First-principles data

formula	space group	system	method	density of states within about 0.4 eV of the Fermi level [states/eV per atom]	spin polarisation near the Fermi level [%]	net spin moment of the cell [μB]	largest spin moment on one atom [μB]
Hf2 S10 Ti1 V2	P-3m1, no. 164	neutral titanium antisite on the vanadium site, supercell size: 45 atoms	rVV10	0.363	64.45	5.035	1.133